DFT results

Ca$_4$PdO$_6$ [R$\bar{3}$c, #167] | GW (G0W0@r2SCAN) | calculated largest energy gap near the Fermi level 3.857 eV | calculated energy of the lowest unoccupied state relative to the highest occupied state 3.857 eV
TaVO$_5$ [Pnma, #62], indium substitutional on vanadium, 1-in-4 replacement | TPSSh | calculated largest energy gap near the Fermi level 1.583 eV | calculated energy of the lowest unoccupied state relative to the highest occupied state 0.710 eV | total spin magnetic moment of the cell 2 μB | largest local magnetic moment (spin contribution) 0.593 μB
CaAg2GeF8 [Cmmm], neutral F vacancy (3-fold site), 24-atom cell | MS2 | calculated largest energy gap near the Fermi level 0.610 eV | calculated energy of the lowest unoccupied state relative to the highest occupied state 0.000 eV
MgZn$_3$Si$_2$O$_8$ [Imm2, #44], neutral silicon antisite on the zinc site (4-fold site), periodic cell with 28 atoms | DFT-HSE06 | calculated largest energy gap near the Fermi level 1.921 eV | calculated energy of the lowest unoccupied state relative to the highest occupied state 1.918 eV